DFT results

When Ga2HgPdLa (I-4m2) is calculated with r2SCAN meta-GGA, the E$_{f}$ is -0.65 eV atom⁻¹.
When monoclinic WTiSiGe$_{3}$ (C2) is calculated with rev-vdW-DF2 (remark: doubtful: it includes the strain energy of another functional's geometry), the E$_{f}$ is -0.11 eV atom⁻¹.
When orthorhombic Sb$_{2}$ZrO$_{5}$ (Cmc2$_{1}$) is calculated with SevenNet-0 (machine-learned potential), the E$_{f}$ is -2.04 eV atom⁻¹.
When orthorhombic LaNi$_{2}$PO (Cmcm) is calculated with optPBE-vdW, the E$_{f}$ is -1.55 eV atom⁻¹.
We ran DFT (PBEsol) on rhombohedral BiTeF (R$\bar{3}$m) and found that its E$_{f}$ is -1.10 eV atom⁻¹.
When 3R β-CuCNS (R3m) is calculated with PET-OMat-S+D3(BJ) (machine-learned potential), the E$_{f}$ is 0.11 eV atom⁻¹.
When cubic Mn$_{2}$FeIn (F$\bar{4}$3m) is calculated with MS-B86bl (remark: not the ground state; doubtful: it includes the strain energy of another functional's geometry), the E$_{f}$ is 0.24 eV atom⁻¹.
When rhombohedral Ti$_{7}$NbC$_{4}$ (R3m) is calculated with TM, the E$_{f}$ is -0.71 eV atom⁻¹.
We ran BLYP on monoclinic NaLiCdI$_{4}$ (P2/m) (remark: doubtful: it includes the strain energy of another functional's geometry) and found that its E$_{f}$ is -1.02 eV atom⁻¹.
When TaAl (I41/amd) is calculated with optB86b-vdW, the E$_{f}$ is -0.17 eV atom⁻¹. When TaAl (phase not stated) is measured, the formation enthalpy is -19.2 kcal/mol (298 K).
When tetragonal MgZnS$_{2}$ (I$\bar{4}$2d) is calculated with HSE06 hybrid DFT (remark: doubtful: it includes the strain energy of another functional's geometry), the E$_{f}$ is -1.24 eV atom⁻¹.
When trigonal Hf$_{6}$C (P$\bar{3}$1m) is calculated with PET-MAD-S 1.6 (machine-learned potential), the E$_{f}$ is -0.29 eV atom⁻¹.
When Cu3SeF2 (Immm) is calculated with DFT (PBEsol), the E$_{f}$ is -0.66 eV atom⁻¹.
When orthorhombic Zr$_{2}$AuZn (Cmmm) is calculated with rev-vdW-DF2 (remark: doubtful: it includes the strain energy of another functional's geometry), the E$_{f}$ is -0.41 eV atom⁻¹.
We ran BEEF-vdW on orthorhombic Ca$_{8}$N$_{2}$Bi$_{2}$TeSe (Amm2) and found that its E$_{f}$ is -1.21 eV atom⁻¹.
We ran r2SCAN meta-GGA on trigonal Y$_{3}$AuZn$_{2}$ (P$\bar{3}$m1) and found that its E$_{f}$ is -0.58 eV atom⁻¹.
We ran HSE06 hybrid DFT on orthorhombic SrCaNi$_{2}$Zn (Imm2) and found that its E$_{f}$ is -0.12 eV atom⁻¹.
When rhombohedral Ni$_{2}$PdCu$_{3}$P$_{6}$ (R$\bar{3}$) is calculated with DFT (PBEsol), the E$_{f}$ is -0.21 eV atom⁻¹.
We ran HSE06 hybrid DFT on tetragonal BaMgAlSn$_{2}$ (I$\bar{4}$m2) and found that its E$_{f}$ is -0.42 eV atom⁻¹.
We ran SCAN on L21 TaCo$_{2}$Al and found that its E$_{f}$ is -0.60 eV atom⁻¹.
When Pt3Pd3Ge2Si (P-6) is calculated with rev-vdW-DF2 (remark: doubtful: it includes the strain energy of another functional's geometry), the E$_{f}$ is -0.46 eV atom⁻¹.
When K2LuAlO4 (P2/m) is calculated with MACE-MPA-0+D3(BJ) (machine-learned potential), the E$_{f}$ is -2.74 eV atom⁻¹.
We ran HSE06 hybrid DFT on cubic Ag$_{4}$Si (Im$\bar{3}$m) and found that its E$_{f}$ is 0.17 eV atom⁻¹.
When trigonal Na$_{3}$H$_{2}$F (P$\bar{3}$m1) is calculated with vdW-DF-cx, the E$_{f}$ is -1.16 eV atom⁻¹.
When cubic Cs$_{2}$KMoF$_{6}$ (Fm$\bar{3}$m) is calculated with r2SCAN meta-GGA, the E$_{f}$ is -2.95 eV atom⁻¹.
We ran DFT (PBEsol) on trigonal EuMn$_{2}$P$_{2}$ (P$\bar{3}$m1) and found that its E$_{f}$ is -0.82 eV atom⁻¹.
When tetragonal Au$_{3}$AgNi$_{2}$ (P4/mmm) is calculated with r2SCAN+rVV10, the E$_{f}$ is 0.07 eV atom⁻¹.
When SrAg2SiS3Se (P1) is calculated with r2SCAN meta-GGA, the E$_{f}$ is -1.00 eV atom⁻¹.
When orthorhombic ScCu$_{2}$Au$_{2}$Sn (Imm2) is calculated with GAM, the E$_{f}$ is -0.19 eV atom⁻¹.
When Ti3GaC (Cmcm) is calculated with r2SCAN+SOC (remark: doubtful: it includes the strain energy of another functional's geometry), the E$_{f}$ is -0.79 eV atom⁻¹.
When Hf3TaCN3 (P3m1) is calculated with DFT (PBEsol), the E$_{f}$ is -1.44 eV atom⁻¹.
We ran DFT-LDA on orthorhombic MgPbPAs (I2$_{1}$2$_{1}$2$_{1}$) and found that its E$_{f}$ is -0.10 eV atom⁻¹.